HSE06 gives HfNi2Zn in P4/mmm a lowest zone-center optical phonon frequency (negative if imaginary) of 104.4 1/cm.
PET-MAD-S 1.6 (machine-learned potential) gives Hg3ZnTe4 in Amm2 a lowest zone-center optical phonon frequency (negative if imaginary) of 19.72 1/cm.
LDA predicts that Ge5Si3 in P-43m has a lowest zone-center optical phonon frequency (negative if imaginary) of 82.93 1/cm.
PET-OMat-S (machine-learned potential) predicts that Nb3W in Immm has a lowest zone-center optical phonon frequency (negative if imaginary) of 132.3 1/cm.
PET-OMat-S (machine-learned potential) predicts that NiPb3Sr in I4mm has a lowest zone-center optical phonon frequency (negative if imaginary) of 44.50 1/cm.
rVV10 predicts that C2H12Ga2N2 in P2_1/c (at 8 GPa) has a lowest zone-center optical phonon frequency (negative if imaginary) of 48.12 1/cm.
PBEsol gives C4CoLi3 in Immm a lowest zone-center optical phonon frequency (negative if imaginary) of 169.9 1/cm.
MACE-MPA-0 (machine-learned potential) predicts that ErGa4Zr2 in I4/mmm has a lowest zone-center optical phonon frequency (negative if imaginary) of -44.56 1/cm.